First-principles data

According to r2SCAN, tetragonal Pt2La5Sb [#140] has a NN La–Pt separation of 3.04 Å and a NN La–Sb separation of 3.48 Å.
According to r2SCAN, trigonal Ga5Ac3SiO14 [#143] has a NN Si–O separation of 1.62 Å, a NN Ga–O separation of 1.81 Å and a NN Ac–O separation of 2.44 Å.
At the r2SCAN level, orthorhombic Au2LaCa2 [#59] shows a NN Ca–Au separation of 3.09 Å and a NN La–Au separation of 3.11 Å.
At the r²SCAN+rVV10 level, Sc2OCl3 [C2/m] shows a NN Sc–O separation of 2.05 Å and a NN Sc–Cl separation of 2.59 Å.
At the r²SCAN+rVV10 level, NaAg2NpCl8 [P-1] shows a NN Ag–Cl separation of 2.41 Å, a NN Np–Cl separation of 2.57 Å and a NN Na–Cl separation of 2.78 Å.
According to r2SCAN, tetragonal InIr4Ti3 [#123] has a NN Ti–Ir separation of 2.69 Å and a NN Ir–In separation of 2.78 Å.
According to r2SCAN, Ca2ScIrO6 [P21/c] has a NN Ir–O separation of 1.96 Å, a NN Sc–O separation of 2.07 Å and a NN Ca–O separation of 2.34 Å.
At the r2SCAN level, hexagonal Ag2Mg3Y3 [#189] shows a NN Y–Ag separation of 3.04 Å and a NN Mg–Ag separation of 3.10 Å.
According to r2SCAN, trigonal Ni2LaSrAs2 [#164] has a NN Ni–As separation of 2.38 Å, a NN La–Ni separation of 3.12 Å and a NN Sr–As separation of 3.23 Å.
At the r2SCAN level, monoclinic AuYCaSe3 [#11] shows a NN Au–Se separation of 2.63 Å, a NN Y–Se separation of 2.86 Å and a NN Ca–Se separation of 3.00 Å.
At the r²SCAN+U level, SrLaMnRuO6 [Pc] shows a NN Ru–O separation of 1.95 Å, a NN Mn–O separation of 2.09 Å, a NN La–O separation of 2.41 Å and a NN Sr–O separation of 2.48 Å.
According to r²SCAN+rVV10, rhombohedral PtPdTe3 [#166] has a NN Pd–Te separation of 2.62 Å and a NN Pt–Te separation of 2.69 Å.
At the r²SCAN+U level, orthorhombic VSrCsF6 [#74] shows a NN V–F separation of 1.91 Å, a NN Sr–F separation of 2.35 Å and a NN Cs–F separation of 2.94 Å.
According to r²SCAN+rVV10, Sr2AuBi [Fm-3m] has a NN Sr–Au separation of 3.43 Å and a NN Sr–Bi separation of 3.43 Å.
According to r²SCAN+rVV10, orthorhombic InTbBa2S5 [#36] has a NN In–S separation of 2.40 Å, a NN Tb–S separation of 2.64 Å and a NN Ba–S separation of 3.14 Å.
According to r2SCAN, hexagonal Ni13Pr3B2 [#191] has a NN Ni–B separation of 2.04 Å, a shortest Ni–Ni bond length of 2.43 Å and a NN Pr–Ni separation of 2.89 Å.
According to r2SCAN, Ba4CaSn3O12 [Im-3m] has a NN Sn–O separation of 1.98 Å, a NN Ca–O separation of 2.24 Å and a NN Ba–O separation of 2.98 Å.
According to r2SCAN, monoclinic PdSr3Si2 [#14] has a NN Pd–Si separation of 2.43 Å and a NN Sr–Si separation of 3.04 Å.
According to r2SCAN, rhombohedral Ac3YO6 [#148] has a NN Y–O separation of 2.29 Å and a NN Ac–O separation of 2.48 Å.
At the r²SCAN+U level, rhombohedral Ce(HCO2)3 [#160] shows a NN H–C separation of 1.10 Å, a NN C–O separation of 1.25 Å and a NN Ce–O separation of 2.49 Å.
According to r²SCAN+rVV10, rhombohedral Rb5Fr3H8 [#166] has a NN Rb–H separation of 2.98 Å and a NN Fr–H separation of 3.16 Å.
At the r²SCAN+rVV10 level, monoclinic BiTm2Na3Te6 [#12] shows a NN Tm–Te separation of 3.05 Å, a NN Bi–Te separation of 3.12 Å and a NN Na–Te separation of 3.17 Å.
At the r2SCAN level, monoclinic Pb2Mg2RbCs3 [#6] shows a NN Mg–Pb separation of 2.83 Å, a NN Rb–Pb separation of 4.03 Å, a NN Cs–Pb separation of 4.07 Å, a shortest Cs–Cs bond length of 4.08 Å and a NN Cs–Rb separation of 4.09 Å.
According to r2SCAN, SrCaPdAu [F-43m] has a NN Ca–Pd separation of 3.17 Å, a NN Sr–Au separation of 3.17 Å and a NN Sr–Pd separation of 3.17 Å.
At the r2SCAN level, rhombohedral Ta3ZnCa4N8 [#166] shows a NN Ta–N separation of 2.13 Å, a NN Zn–N separation of 2.25 Å and a NN Ca–N separation of 2.37 Å.
According to r2SCAN, Sc6C2PSe3 [C2/m] has a NN Sc–C separation of 2.32 Å, a NN Sc–P separation of 2.56 Å and a NN Sc–Se separation of 2.66 Å.
According to r2SCAN, monoclinic InBa2F7 [#14] has a NN In–F separation of 2.11 Å and a NN Ba–F separation of 2.58 Å.
According to r²SCAN+rVV10, rhombohedral Ni2Te3 [#166] has a shortest Ni–Ni bond length of 2.46 Å and a NN Ni–Te separation of 2.49 Å.
According to r2SCAN, tetragonal CoMn3 [#123] has a NN Mn–Co separation of 2.57 Å and a shortest Mn–Mn bond length of 2.57 Å.
At the r2SCAN level, BaGa2TiO6 [C2/c] shows a NN Ti–O separation of 1.79 Å, a NN Ga–O separation of 1.85 Å and a NN Ba–O separation of 2.60 Å.
At the r2SCAN level, tetragonal Pt2MoTi5 [#139] shows a NN Ti–Pt separation of 2.72 Å, a NN Ti–Mo separation of 2.74 Å and a shortest Ti–Ti bond length of 2.74 Å.
According to r2SCAN, EuAlTeO6 [P312] has a NN Al–O separation of 1.91 Å, a NN Te–O separation of 1.92 Å and a NN Eu–O separation of 2.36 Å.